First-principles data

[ωB97M-V//ωB97X-D3(BJ)] gas-phase dissociation ZnH(NHtBu)⁻ → Zn(NHtBu) + H⁻ (remark: not checked against measurements; the ion is at best metastable): reaction energy for dissociation at 0 K = 2.44 eV
[ωB97M-V//ωB97X-D3(BJ)] gas-phase dissociation OMCTS⁺ → C7H21O4Si4 (SMILES C[Si]1O[Si](C)(C)O[Si](C)(C)O[Si](C)(C)O1) + CH3⁺, parent molecule: octamethylcyclotetrasiloxane (remark: not checked against measurements): reaction energy for dissociation at 0 K = 4.96 eV
[ωB97M-V//ωB97X-D3(BJ)] the gas-phase dissociation RhBr(CO)⁻ → RhBr⁻ + CO (remark: not checked against measurements): reaction energy for dissociation at 0 K = 2.84 eV
[ωB97M-V//ωB97X-D3(BJ)] gas-phase dissociation ReO3Me⁺ (rearranged) → ReO2Me + O⁺ (remark: not checked against measurements): reaction energy for dissociation at 0 K = 9.91 eV
[ωB97M-V//ωB97X-D3(BJ)] the gas-phase dissociation RhF2(OH)⁻ → RhF2 + OH⁻ (remark: not checked against measurements): reaction energy for dissociation at 0 K = 3.35 eV
[ωB97M-V//ωB97X-D3(BJ)] gas-phase reaction ZrHCl2⁻ → ZrHCl⁻ + Cl (remark: not checked against measurements; a ground state's spin is unsure): reaction energy for dissociation at 0 K = 5.53 eV
[ωB97M-V//ωB97X-D3(BJ)] gas-phase dissociation ZnMe(iPr)⁺ → Zn(iPr)⁺ + CH3 (remark: not checked against measurements): reaction energy for dissociation at 0 K = 1.76 eV
[ωB97M-V//ωB97X-D3(BJ)] the gas-phase dissociation MoCl2Br⁺ → MoCl2 + Br⁺ (remark: not checked against measurements): reaction energy for dissociation at 0 K = 5.94 eV
[ωB97M-V//ωB97X-D3(BJ)] gas-phase dissociation Ge(vinyl)4⁺ (rearranged) → Ge(vinyl)3⁺ + C2H3 (remark: not checked against measurements): reaction energy for dissociation at 0 K = 1.72 eV
[ωB97M-V//ωB97X-D3(BJ)] the gas-phase dissociation PtO⁻ → Pt⁻ + O (remark: not checked against measurements; includes a large, rough spin-orbit shift): reaction energy for dissociation at 0 K = 4.03 eV
[ωB97M-V//ωB97X-D3(BJ)] gas-phase dissociation FeCpH(CO)2⁻ → FeCpH(CO)⁻ + CO (remark: not checked against measurements; the double hybrid and the other functionals disagree): reaction energy for dissociation at 0 K = 0.62 eV
[ωB97M-V//ωB97X-D3(BJ)] breakup of the free negative ion NbO2F⁻ into NbOF and O⁻ fragments (remark: not checked against measurements): reaction energy for dissociation at 0 K = 7.49 eV